ωB97M-V/SMD//B3LYP-D4 predicts that the earliest intermediate in H3O⁺-mediated aqueous hydrolysis of the Si-N linkage of the silicon nitride cluster model Si(NHSiH3)(OH)2-NHSiH3 (3 further explicit waters, etchant at 1 mol/L, associative path; at this point: adduct) has a Si–N(leaving group) Wiberg bond index of 0.44 and an IAO-derived partial atomic charge on the N being displaced of -0.93 e.

PBEsol gives the band of the O-H stretch of hydrogen-bonded OH bonded to two Hf (the lower in wavenumber of 2 such; one mode per cell) at the reacting site after the step O-H* + O-HfCl3* → (O)2HfCl2* + HCl (earlier: HfCl4 binds at O-H and loses Cl as HCl) on amorphous HfO2 surface with 6.7 OH groups per nm² (slab model with a cell area of 1.2 nm²) (remark: not checked against measurements; one small patch, and a learned potential made the glass; the product may have lower forms) an I_IR per cell (E ⊥ surface) of 34 km/mol.

r2SCAN gives an O atom (of a hydroxyl; neighbours In at 2.20 Å (which has 6 O), In at 2.22 Å (6 O); H at 0.974 Å; 0.97 Å from the defect) at interstitial H (charge +1; as a hydroxyl; nearest metals Ga at 2.6 Å, In at 2.7 Å, In at 2.7 Å, Zn at 3.2 Å and Ga at 3.2 Å) in amorphous oxide with a metal composition of In:Ga:Zn = 2:3:1 (remark: such values missed their lab check; a learned potential made the glass; includes a lasting rearrangement of the glass; the sign means little, as η is near 1) a ¹⁷O quadrupolar coupling constant C_Q of -5.95 MHz and an electric field gradient asymmetry parameter of 0.91.

r2SCAN predicts that a substitutional chromium dopant (Cr_C) in diamond (C) (most favourable atomic arrangement for each defect charge) has a defect relaxation volume for q = 0 of 10.0 Å³, a strain derivative of the formation energy in charge state 0 under tensile biaxial strain in the (001) plane of -503 meV/% and a slope of defect formation energy vs. axial tensile strain, uniaxial stress in the [110] direction, q = 0 of -248 meV/%.

LC-ωPBE-D3(BJ)/SMD//B3LYP-D4 with no outer waters gives the aqueous conversion of [Mg(C2O4)(OH)(H2O)3]⁻ (octahedral, singlet, ligand bound by 2 carboxyl O) to [Mg(C2O4)(OH)(H2O)]⁻ (tetrahedral, singlet, ligand bound by 2 carboxyl O) (balanced by liquid water; ligand, in any protonation state: oxalate) (remark: not checked against measurements) a standard Gibbs energy difference (products − reactants) at 25 °C of 4.8 kJ/mol.

LDA gives P42/nmc-phase Hf0.5Zr0.5O2 whose cation sites are 3.12% Zn and whose O sites are 1.56% vacant, the vacancies compensating the dopant (ε_xx = ε_yy = -2% referred to the polar phase's (001) plane, this phase's own lowest-energy orientation, one SQS realization, Zr16Hf15ZnO63) (remark: the same calculation in r2SCAN+rVV10 missed its lab check) a total energy difference with respect to the Pca2_1 ferroelectric film of 11.0 meV per formula unit.

HSE06 on r2SCAN geometries predicts that an O atom (bonded to 1 In and 2 Zn; 3.68 Å from the defect) at interstitial H (charge -1; as a hydroxyl; nearest metals In at 2.4 Å, In at 2.5 Å, In at 2.6 Å, Zn at 2.6 Å and In at 2.9 Å) in amorphous indium-zinc oxide (2:1 In:Zn) (remark: such values missed their lab check; a learned potential made the glass; the structure isn't a minimum in HSE06; it may ionize in a larger cell; metals trap two of the electrons, and in HSE06 such forms are almost never as stable as charge +1; includes a lasting rearrangement of the glass) has a ¹⁷O quadrupolar coupling constant C_Q of 5.89 MHz.

DD-PBE0 on HSE06 geometries gives a niobium-on-gallium substitution (Nb_Ga) in GaN (charge +1, spin 1/2, about C1 symmetry, nucleus: Ga with 4 N at 1.93 to 1.97 Å, 3.18 Å from the atom with the most spin) (remark: the isotropic part lacks core polarization) an isotropic hyperfine parameter a(⁶⁹Ga) of 113 MHz and an axial hyperfine coupling constant b of ⁶⁹Ga (with A∥ = a + 2b) of 3.62 MHz.

PBEsol predicts that the band of the Y-O stretch of O bonded to Mo and Y (mixed with the Mo-Cl stretch of Cl bonded to Mo; one mode per cell) at the reacting site after the step O-H* + MoO2Cl2 → O-MoO2Cl* + HCl on hydroxylated bixbyite Y2O3(111), with 3.1 bridging OH per nm² (1.9 nm² cell) (remark: the product may have lower forms) has an average length of the bonds undergoing the stretching vibration of 2.411 Å.

r2SCAN ΔSCF gives the metal atom (of those within 4 Å) whose 1s level changes most at an O vacancy (charge +2) in amorphous In-Ga-Zn oxide (In:Ga:Zn = 3:2:1) (remark: not checked against measurements; a learned potential made the glass; without the cell's charged background, about 0.2 eV higher per unit of positive charge; some sites aren't minima in HSE06; some sites include a lasting rearrangement of the glass) a ΔE_B(In 3d) relative to the In average in the defect-free film (mean of 18 sites where the atom is In) of 0.44 eV, a minimum In 3d core-level binding-energy shift over 18 In sites (relative to the In mean in the defect-free film) of 0.17 eV and a XPS binding-energy shift of In 3d from the indium average in the defect-free film (highest value among 18 sites where the probed atom is In) of 0.77 eV.

r2SCAN gives an In atom (bonded to 6 O; 3.56 Å from the defect) at an O vacancy (charge +2; the missing O was bonded to 1 Ga and 2 Zn; nearest metals Ga at 2.2 Å, Zn at 2.4 Å, Zn at 2.6 Å, Ga at 3.2 Å and Ga at 3.5 Å) in amorphous oxide with a metal composition of In:Ga:Zn = 1:4:1 (remark: such values missed their lab check, which had only other elements; a learned potential made the glass; includes a lasting rearrangement of the glass) a ¹¹⁵In quadrupolar coupling constant C_Q of -159 MHz and an electric field gradient asymmetry parameter of 0.50.

ωB97M-V//r2SCAN+rVV10 gives the ligand transfer F* + SiCl4 → Cl* + SiFCl3, which hands Cl to the added Zr atom (originally bonded to 6 F; already with 2 Cl in place of as many F) on β-ZrF4(100) with one added ZrF4 unit (in-plane supercell area: 1.54 nm2) (remark: r2SCAN+rVV10 missed its lab check on barriers; the product has a lower form) an effective barrier including desorption, defined as the largest rise from any state to a later state of 1.12 eV.

HSE06 on r2SCAN geometries predicts that substitutional Ge_(1−x)Se_x (Fd-3m, x = 3.12%, [Se] = 1.4×10²¹ cm⁻³) (periodically repeated neutral dopants, lattice constants fixed at the undoped r2SCAN values, no SOC, L-point conduction band edge) (remark: not checked against measurements; its carriers are neither clearly free nor bound) has a ΔE_V on doping (host-core aligned) of -0.192 eV, an unfolded spectral weight of the valence band maximum of 93 % and a percentage contribution of selenium to the valence band maximum (VBM) of 3.3 %.

harmonic transition-state theory on RPBE//rev-vdW-DF2 predicts that the reaction CH3CH2I* → CH2CH2I* + H* on Ru(0001) precovered with 4.9 C2H5 per nm² (1.02 nm² cell) (remark: the layer has a lower arrangement that the search missed; the barrier may be too high, as the path starts above the reactants' lowest state; the search may have missed a lower arrangement of the layer; any barrier to entering the layer is left out) has a log10 of the reactive uptake coefficient at 300 °C, excluding site blocking by the layer of -21.2.

PBEsol ΔSCF on r2SCAN+rVV10 geometries predicts that a C atom (bonded to H, 2 C and Ru; one of 4 alike) of intact adsorbed (2,4-dimethylpentadienyl)(ethylcyclopentadienyl)ruthenium on uncovered (110) face of molybdenum (adsorbed at a surface density of 0.89 × 10¹⁴ per cm²) (remark: not checked against measurements; partly dissociated, with a bond stretched by over 18%; a charge-transfer final state, so the main line may lie higher) has a core-level C 1s binding-energy shift (relative to C bonded to H, 2 C and Ru in gaseous Ru(EtCp)(dmpd), a mean over 4 such atoms, after adding the adsorbate-free surface's work function) of -0.53 eV.

PBEsol ΔSCF on r2SCAN+rVV10 geometries gives a surface O atom (bonded to 3 La, and to Al of the adsorbate; 0.7 Å below the adsorbate-free surface's top heavy atom) beside the adsorbed product of the step O-H* + AlMe2(OiPr) → O-AlMe(OiPr)* + CH4 on hydroxylated hexagonal La2O3(0001), with 10.0 OH per nm² (coverage 0.83 per nm²) (remark: its lab check passed, but had no case like this; one of several forms of this termination; the surface is metastable, as it has a lower form; the product may have lower forms; a little less sure, as it converged slowly) an O 1s core-level binding energy (CLBE, from the surface's pre-adsorption vacuum level, aligned to one measured peak) of 532.98 eV.